Simulation summary

Calculations on randomly distributed substitutional Ar on Sc sites in ScAl3 [Pm-3m] (concentration 23% on the scandium sublattice, 5.8 per 100 sites overall) with r²SCAN on PBEsol geometries (remark: many defects may have changed form on relaxing) yield a rough proportion of the projected density of states (PDOS) at the Fermi energy due to scandium of 61 %, a rough proportion of the projected density of states (PDOS) at the Fermi energy due to aluminum of 36 % and a rough proportion of the projected density of states (PDOS) at the Fermi energy due to argon of 2 %.